Sn₂GaY₆ (P6̄2m) was studied in optB88-vdW, where its density of states within about 0.2 eV of the Fermi level equals 1.669 states/eV per atom.
Within MGGAC, the WZrSi (100) surface (Pnma) (slab thickness = 10.4 Å) is found to have a density of states within about 0.2 eV of the Fermi level of 0.606 states/eV per atom.
Within HSE06, dinickel silicide (P6̄2m) is found to have a density of states within about 0.2 eV of the Fermi level of 0.203 states/eV per atom.
the V₂Ti₃N₄ (001) surface (C2/m) (slab thickness = 6.2 Å) was studied in LDA, where its density of states within about 0.2 eV of the Fermi level equals 0.810 states/eV per atom.
the Nb₃B₄ (100) surface (Immm) (slab thickness = 7.8 Å) was studied in r²SCAN, where its density of states within about 0.2 eV of the Fermi level equals 0.274 states/eV per atom.
Within LDA, the PdLaMgSi₂ (100) surface (I4̄m2) (slab thickness = 8.3 Å) is found to have a density of states within about 0.2 eV of the Fermi level of 0.581 states/eV per atom.
Within PBEsol, the ScSrSb (100) surface (P4/nmm) (slab thickness = 6.8 Å) is found to have a density of states within about 0.2 eV of the Fermi level of 1.064 states/eV per atom.
SrAuP (P-6m2) was studied in PBEsol+D3, where its density of states within about 0.2 eV of the Fermi level equals 0.271 states/eV per atom and its mean Fermi velocity equals 3.993 10⁵ m/s.
the MoNb (100) surface (P4/nmm) (slab thickness = 6.8 Å) was studied in r²SCAN+SOC, where its density of states within about 0.2 eV of the Fermi level equals 1.033 states/eV per atom.
Within r²SCAN+SOC, the Sc₄C₂SbTe (112̄0) surface (P6̄m2) (slab thickness = 8.6 Å) is found to have a density of states within about 0.2 eV of the Fermi level of 0.147 states/eV per atom.
Within MS-B86bl, InAu2Sb (P4/mmm) is found to have a density of states within about 0.2 eV of the Fermi level of 0.393 states/eV per atom and a mean Fermi velocity of 10.75 10⁵ m/s.
Within r²SCAN+D3(BJ), the (110) surface of Nb3Ag2 (I4/mmm) (7.1 Å film) is found to have a density of states within about 0.2 eV of the Fermi level of 0.755 states/eV per atom.
Within r²SCAN, the Sn₄Co (100) surface (P4/nbm) (slab thickness = 6.2 Å) is found to have a density of states within about 0.2 eV of the Fermi level of 0.238 states/eV per atom, a spin polarisation near the Fermi level of 7.73 % and a largest spin moment on one atom of 1.065 μB.
the Co₃Ti₂Si (101̄0) surface (P6₃/mmc) (slab thickness = 12.4 Å) was studied in PBEsol, where its density of states within about 0.2 eV of the Fermi level equals 1.063 states/eV per atom.
Within HSE06, the CuNiZr₄ (100) surface (I422) (slab thickness = 9.8 Å) is found to have a density of states within about 0.2 eV of the Fermi level of 0.873 states/eV per atom.
the ScBaAs (101) surface (P4/nmm) (slab thickness = 15.9 Å) was studied in HSE06, where its density of states within about 0.2 eV of the Fermi level equals 0.662 states/eV per atom.